- Cr2AlInSe6 (Cm): vdW-DF-cx (remark: doubtful: it includes the strain energy of another functional's geometry) energy of mixing ΔE_mix (reference states: CrAlSe₃ and CrInSe₃, both in space group Cmc21) 9.605 meV per atom